Calculated properties

According to r2SCAN on r2SCAN+rVV10 geometries, reacted SiH2(NMe2)2 (split into C4H12N2Si (on O and Ru) and 2 × H (on Ru)) on Ru(0001) with a quarter monolayer of atomic oxygen adsorbed at hcp hollows in a (2×2) arrangement (coverage 0.99 per nm²) (remark: other products may be lower) has a work function (WF) of the surface with the adsorbed species of 4.28 eV.
At the r2SCAN on r2SCAN+rVV10 geometries level, intact adsorbed N2H4 on Mo(110), with half a layer of O in threefold hollows (2×1) (coverage 0.89 per nm²) shows a work function (WF) of the surface with the adsorbed species of 3.80 eV.
According to r2SCAN on r2SCAN+rVV10 geometries, reacted AlCl3 (split into AlCl2 (on Ru) and Cl (on Al and Ru)) on clean RuAl(110) surface (coverage 1.00 per nm²) (remark: other products may be lower) has a work function (WF) of the surface with the adsorbed species of 5.37 eV.
At the r2SCAN on r2SCAN+rVV10 geometries level, reacted H2S (split into S (on Ir) and 2 × H (on Ir)) on pristine Ir(111) (coverage 0.98 per nm²) (remark: other products may be lower) shows a work function (WF) of the surface with the adsorbed species of 5.35 eV.
At the r2SCAN on r2SCAN+rVV10 geometries level, reacted SiH2Cl2 (split into SiH2 (on W) and 2 × Cl (on W)) on pristine W(110) (coverage 0.88 per nm²) (remark: other products may be lower) shows a work function (WF) of the surface with the adsorbed species of 4.49 eV.